Computed values

rSCAN run on lonsdaleite (carbon) (#194) finished: softest optical mode frequency at q = 0 (negative if unstable) = 542.9 cm⁻¹
PET-MAD-S 1.6+D3(BJ) (machine-learned potential) run on BInNP (#156) finished: softest optical mode frequency at q = 0 (negative if unstable) = 133.8 cm⁻¹
PBE+D3 run on CdI2-type tin diselenide, +1.5% [1-100]/[11-20] shear strain finished: softest optical mode frequency at q = 0 (negative if unstable) = 118.8 cm⁻¹
DFT-LDA run on zirconium silicon sulfide (#129), +1% equibiaxial strain in (001) finished: softest optical mode frequency at q = 0 (negative if unstable) = 132.7 cm⁻¹
GGA-PBE run on ScAl3N4 (Pmm2) finished: softest optical mode frequency at q = 0 (negative if unstable) = 182.5 cm⁻¹
GFN1-xTB (tight binding) run on GaInN2 (#156), uniaxial ε_[1-100] = +1.5%, ε_⊥ = 0 finished: softest optical mode frequency at q = 0 (negative if unstable) = 79.09 cm⁻¹
rSCAN run on zinc-blende cadmium telluride, ε_[001] = +1.2%, uniaxial finished: softest optical mode frequency at q = 0 (negative if unstable) = 135.7 cm⁻¹
PET-OMAD-S (machine-learned potential) run on ReRh (#123) finished: softest optical mode frequency at q = 0 (negative if unstable) = 130.6 cm⁻¹
GGA-PBE run on MoSSe, two-dimensional crystal finished: softest optical mode frequency at q = 0 (negative if unstable) = 200.4 cm⁻¹
Stillinger-Weber (force field) run on CdZnSSe (P3m1), +2.4% uniaxial strain along [0001] finished: softest optical mode frequency at q = 0 (negative if unstable) = 92.91 cm⁻¹
PBE+D3(BJ) run on Al4SSeTe2 (#156), +3% equibiaxial strain in (0001) finished: softest optical mode frequency at q = 0 (negative if unstable) = 21.62 cm⁻¹
SevenNet-l3i5 (machine-learned potential) run on CaH4Pb (#31) finished: softest optical mode frequency at q = 0 (negative if unstable) = 16.79 cm⁻¹
r²SCAN run on Li3N (P6/mmm) finished: softest optical mode frequency at q = 0 (negative if unstable) = -30.01 cm⁻¹, average high-frequency dielectric constant = 5.116, n_avg (long-wavelength limit, mean over directions) = 2.262; vs experiment: refractive index = 2.12 (at 589 nm, only one index listed)
non-SCC DFTB (tight binding) run on β-silicon nitride finished: softest optical mode frequency at q = 0 (negative if unstable) = 132.6 cm⁻¹
SevenNet-0 (machine-learned potential) run on GePt3Si2Ti3 (#174) finished: softest optical mode frequency at q = 0 (negative if unstable) = 29.41 cm⁻¹
PET-MAD-S 1.6 (machine-learned potential) run on AsGaPTl (#160) finished: softest optical mode frequency at q = 0 (negative if unstable) = 44.92 cm⁻¹
GGA-PBE run on CdCl2, sheet, +0.8% biaxial strain in its plane finished: softest optical mode frequency at q = 0 (negative if unstable) = 117.8 cm⁻¹
PET-MAD-S 1.6 (machine-learned potential) run on NaYF4 (R-3m) finished: softest optical mode frequency at q = 0 (negative if unstable) = 113.3 cm⁻¹
DFT-LDA run on ReMoO6 (P4/mmm) finished: softest optical mode frequency at q = 0 (negative if unstable) = 31.82 cm⁻¹
GGA-PBEsol run on AlN4Sc3 (#139), biaxially strained by +1% in the (001) plane, cell otherwise fixed finished: softest optical mode frequency at q = 0 (negative if unstable) = -73.15 cm⁻¹
GGA-PBEsol run on CdPbTe2 (#156) finished: softest optical mode frequency at q = 0 (negative if unstable) = 12.55 cm⁻¹
DFT-LDA run on CdCoO2 (#115) (remark: not the ground state) finished: softest optical mode frequency at q = 0 (negative if unstable) = 90.56 cm⁻¹
GGA-PBEsol run on hcp zinc, ε_[0001] = +1%, uniaxial finished: softest optical mode frequency at q = 0 (negative if unstable) = 74.51 cm⁻¹
PET-OMat-S (machine-learned potential) run on Mo3Ru5 (#25) finished: softest optical mode frequency at q = 0 (negative if unstable) = 88.59 cm⁻¹
GGA-PBE run on Ag2BrCl (#166), -1.5% equibiaxial strain in (0001) finished: softest optical mode frequency at q = 0 (negative if unstable) = 16.23 cm⁻¹
Stillinger-Weber (force field) run on HgS5Zn4 (#119) finished: softest optical mode frequency at q = 0 (negative if unstable) = 45.41 cm⁻¹
GGA-PBEsol run on InN4ScY2 (#160), -4.5% equibiaxial strain in (0001) finished: softest optical mode frequency at q = 0 (negative if unstable) = 96.28 cm⁻¹
GGA-PBE run on Tl2ZnBr4 (P21) finished: softest optical mode frequency at q = 0 (negative if unstable) = 23.65 cm⁻¹
GGA-PBE run on Al4AsP3 (#160), +4.5% [1-100]/[0001] shear strain finished: softest optical mode frequency at q = 0 (negative if unstable) = 67.49 cm⁻¹, average high-frequency dielectric constant = 8.497, n_avg (long-wavelength limit, mean over directions) = 2.915
MACE-MPA-0 (machine-learned potential) run on C2SiTi (#156) finished: softest optical mode frequency at q = 0 (negative if unstable) = 188.2 cm⁻¹
GGA-PBE run on O6SnSr2Ti (#127), in the Sr2HfSnO6 lattice finished: softest optical mode frequency at q = 0 (negative if unstable) = -261.5 cm⁻¹, average high-frequency dielectric constant = 5.381, n_avg (long-wavelength limit, mean over directions) = 2.320
MACE-MPA-0 (machine-learned potential) run on InN2Sc (#25) finished: softest optical mode frequency at q = 0 (negative if unstable) = 84.02 cm⁻¹